With HSE06, we obtain for the (001) surface of Cu2HfS2Se (space group C2/m) (6.6 Å film) an ionization energy of 4.95 eV.
With rVV10, we obtain for a sheet of plumboselite (O5Pb3Se) (1 layer) an ionization energy of 5.55 eV.
Calculations on the (100) surface of B2GaP3 (space group Imm2) (6.7 Å film) with HISS yield an ionization energy of 6.30 eV.
With r²SCAN+rVV10, we obtain for the (11-20) surface of MgCuP (space group P63mc) (7.9 Å film) an ionization energy of 4.31 eV.
Calculations on a sheet of Cl4LiTl (space group C2/m) (1 layer) with rVV10 yield an ionization energy of 8.21 eV.
With HISS+SOC, we obtain for the (11-20) surface of CuPSr (space group P-6m2) (10.1 Å film) (remark: doubtful: this k-mesh is coarse for a metal) an ionization energy of 3.55 eV.
With HSE06, we obtain for the (001) surface of Rb2Te5 (space group C2/m) (5.1 Å film) an ionization energy of 3.81 eV.
With PBEsol+U, we obtain for the (100) surface of AgO4VZn (space group I-4) (10.1 Å film) an ionization energy of 6.73 eV.